chalcopyrite AgFeSe2: calculated and measured properties

### Band gap
| source | value | notes |
|---|---|---|
| r²SCAN | 0.67 eV | calculated |
| HSE | 1.69 eV | calculated |
| r2SCAN-L | 0.41 eV | calculated |
| HISS | 2.13 eV | calculated |
| G0W0@r2SCAN+U with spin-orbit coupling, on the r2SCAN structure | 1.64 eV | calculated |
| PBE0 | 2.41 eV | calculated |
| PBEsol with ACBN0's U's, on the r2SCAN structure | 0.57 eV | calculated |
| GGA-PBEsol | 0.00 eV | calculated |
| r2SCAN+D4 | 0.66 eV | calculated |
| mBJ | 1.01 eV | calculated |
| HISS, on the r2SCAN structure | 2.06 eV | calculated |
| DFT-LDA | 0.00 eV | calculated |
| GGA-PBE | 0.10 eV | calculated |
| G0W0@r2SCAN, on the r2SCAN structure | 1.28 eV | calculated |
| lab | 0.23 eV | chalcopyrite |